Simulation summary

Task: estimate the PBE result for SrAc3 (#221).
Answer: volume per atom 46 Å³/atom